{"formula": "L12 FePd3", "sg": "Pm-3m", "case": "-1.6% uniaxial strain along [110]", "xc": "LDA", "net moment [μB per atom]": 1.06, "measured": "unstrained FePd3 (Cu3Au type (L1_2), Pm-3m): saturation moment per atom = 0.975 μB"}
{"formula": "WIr2Co", "sg": "Ama2, #40", "xc": "HSE06", "net moment [μB per atom]": 0.41}
{"formula": "Co2NiGe", "sg": "P4/mmm", "xc": "PBEsol+SOC", "net moment [μB per atom]": 0.52}
{"formula": "UCu2P2O10", "sg": "C2/m, #12", "case": "(010) biaxial strain, ε = +3%", "xc": "PBEsol", "net moment [μB per atom]": 0.00}
{"formula": "RbFeCl3", "sg": "Pm-3m, #221", "case": "-1.5% strain applied along the [001] axis", "xc": "SCAN+rVV10", "net moment [μB per atom]": 0.00}
{"formula": "Fe5Pb", "sg": "P4/mmm", "xc": "r²SCAN+SOC", "net moment [μB per atom]": 2.32}
{"formula": "NaLi2MoF6", "sg": "R-3", "xc": "r²SCAN+rVV10", "net moment [μB per atom]": 0.30}
{"formula": "FePd2Pt5", "sg": "I4/mmm, #139", "case": "at p = 1.5 GPa", "xc": "r²SCAN", "net moment [μB per atom]": 0.72}